Calculated properties

According to PBEsol, thallium incorporated on the aluminum sublattice (Tl_Al) in Ba-Al compound BaAl (R3̄m) (1-in-14 replacement) has a substitutional energy of -0.1 eV. According to r²SCAN, TaMo3SeS5Te2 (Cm) (remark: doubtful: it includes the strain energy of another functional's geometry) has an E_f of -0.8 eV/atom. At the HISS level, a (100) slab of Hf-Zr-Zn compound HfZrZn₄ (Immm) (thickness t = 8.5 Å) (remark: doubtful: it includes the strain energy of another functional's geometry) shows a surface energy of 1.9 J/m^2. According to HSEsol, a (010) slab of Sr-Au-Sn compound SrAu₂Sn₂ (P2₁/m) (thickness t = 9.2 Å) has a theoretical energy band gap of 0.0 eV.